Simulation summary

WSnO4 (Pnna) was studied in r²SCAN, where its mh* (harmonic average over directions) equals 1.851 m_e.
Within GGA-PBEsol, Cd3Mn3O8 (C2/m) (+0.75% uniaxial strain parallel to [010]) (remark: doubtful) is found to have a density of states N(E) averaged over approximately EF ± 0.4 eV of 0.268 states/eV per atom and a spin polarisation of the electronic states near the Fermi level of -5.67 %.
Within r²SCAN, BTaO4 (I41/amd) is found to have an enthalpy of formation of -2.9 eV/atom.
BiCoZr (F-43m) (-0.75% uniaxial strain parallel to [110]) was studied in DFT-LDA, where its lowest zone-center optical phonon frequency (negative if imaginary) equals 187.1 cm^-1.
Within SevenNet-l3i5 (machine-learned potential), cadmium germanium arsenide (CdGeAs2) (R3m) (under 12 GPa pressure) is found to have a V/N of 23 Å3/atom.
Within revPBE, pyrite-type magnesium ditelluride (Pa-3) ((111) in-plane biaxial strain of +1.5%) is found to have a calculated bandgap energy of 1.2 eV.
Within GGA-PBEsol, FeGaMo (I4mm) (+2.4% uniaxial strain parallel to [001]) (remark: doubtful) is found to have a V/N of 13 Å3/atom.
Within GGA-PBEsol, Bi2K3O9Ta (P4/mmm) is found to have a V/N of 14 Å3/atom.
Within GGA-PBE, CsI (Fm-3m) (+1.5% biaxial strain in the (001) plane) is found to have an energy relative to the unstrained structure of 1.597 meV/atom and a half-trace of the in-plane stress tensor (compression negative) of 0.282 GPa.
Within GGA-PBE, Ga3O6Sc (R3) (cell parameters taken from Ga3AlO6) is found to have a calculated direct band gap of 4.011 eV.
InGa3Al2N6 (Cm) (+1% biaxial strain in the (001) plane) was studied in mBJ, where its calculated bandgap energy equals 2.7 eV.
Within GGA-PBEsol, indium(III) nitride (InN) (+0.75% shear, axes [11-20] and [0001]) is found to have a lowest zone-center optical phonon frequency (negative if imaginary) of 83.71 cm^-1.
ordered Zr0.25Ti0.75Si (Pmm2) was studied in PET-OMat-S (machine-learned potential), where its V/N equals 16 Å3/atom.
MnNPSn (P3m1) ([1-100] axis strained by +1%, remaining dimensions unchanged) was studied in GGA-PBE, where its density of states N(E) averaged over approximately EF ± 0.2 eV equals 0.497 states/eV per atom, its ⟨vF⟩ equals 3.197 10⁵ m/s, its spin polarisation of the electronic states near the Fermi level equals -21.45 % and its maximum spin magnetic moment on a single atom equals 2.517 Bohr magnetons.
Within HSE, ordered Sc0.6Al0.4N (Immm) is found to have a calculated bandgap energy of 1.7 eV.
paraelectric LN (R-3c) (under 8 GPa pressure) was studied in HSE06@PBE, where its calculated direct band gap equals 4.716 eV. When LiNbO3 (R3c) at ambient pressure is measured, the smallest direct gap is 3.8 eV (single crystal, optical absorption).